Simulation summary

formula, space group, case, method, theoretical energy band gap [eV]
Sr-Ca-Ni-Zn compound SrCaNi₂Zn, Imm2, in the SrCaPd₂Zn lattice, r2SCAN meta-GGA, 0.00
scandium gallium nitride (Sc₂GaN₃), I4/mmm, at 6 gigapascals, HSE06 hybrid DFT, 1.45